Calculated properties

According to r2SCAN, Ru2PtBa6O12Cl2 (space group No. 164) has a ratio of bulk to shear moduli (K/G) of 2.49, a longitudinal speed of sound of 4.06 km/s, a transverse sound velocity of 2.08 km/s, a Debye-averaged speed of sound of 2.32 km/s, a TD of 258 K and a lower limit of lattice thermal conductivity of 0.63 W m-1 K-1.

According to r2SCAN, CrSr3N3 (space group No. 176) (remark: metallic, and in good metals electrons carry most of the heat) has a ratio of bulk to shear moduli (K/G) of 1.59, a longitudinal speed of sound of 4.75 km/s, a transverse sound velocity of 2.77 km/s, a Debye-averaged speed of sound of 3.08 km/s, a TD of 340 K and a lower limit of lattice thermal conductivity of 0.79 W m-1 K-1.